{"formula": "Lu4Zr3O12", "sg": "P1", "xc": "r²SCAN", "average electron effective mass [m₀]": 4.40}
{"formula": "Cl6 Li1 Rb2 Ru1", "sg": "#164", "xc": "r²SCAN+rVV10", "average electron effective mass [m₀]": 8.00}
{"formula": "Cu2 Fe1 Ge1 S4", "sg": "#82", "xc": "r²SCAN", "average electron effective mass [m₀]": 2.80}
{"formula": "Ag1 Cl6 Li1 Pd1", "sg": "#102", "xc": "r²SCAN", "average electron effective mass [m₀]": 0.84}
{"formula": "LiMg2ReN4", "sg": "Pmn21", "xc": "r²SCAN", "average electron effective mass [m₀]": 2.10}
{"formula": "Hg3PuS2Cl6", "sg": "C2/m", "xc": "r²SCAN+rVV10", "average electron effective mass [m₀]": 50.00}
{"formula": "fresnoite-type (NH4)2V3O8", "xc": "r²SCAN+U+rVV10", "average electron effective mass [m₀]": 9.80}
{"formula": "Nd3IrO7", "sg": "Pm", "xc": "r²SCAN", "average electron effective mass [m₀]": 15.00}
{"formula": "B1 H4 N1 O8 P2 Zn1", "sg": "#2", "xc": "r²SCAN", "average electron effective mass [m₀]": 0.58}
{"formula": "Cl1 Dy1 O3 Ti1", "sg": "#12", "xc": "r²SCAN", "average electron effective mass [m₀]": 6.00}
{"formula": "Cs2Se (cesium selenide)", "sg": "#43", "xc": "r²SCAN+rVV10", "average electron effective mass [m₀]": 0.33}
{"formula": "Ce1 La3 O8 Rb4", "sg": "#166", "xc": "r²SCAN+U", "average electron effective mass [m₀]": 0.72}
{"formula": "Ba4 Ir2 O10 Rh1", "sg": "#36", "xc": "r²SCAN", "average electron effective mass [m₀]": 4.80}
{"formula": "C13H14F3NO3", "sg": "#4", "xc": "r²SCAN+rVV10", "average electron effective mass [m₀]": 16.00}
{"formula": "Bi2CmO4I", "sg": "#123", "xc": "r²SCAN", "average electron effective mass [m₀]": 0.24}
{"formula": "FeSeO4 (iron(II) selenate)", "sg": "#31", "xc": "r²SCAN+U", "average electron effective mass [m₀]": 0.47}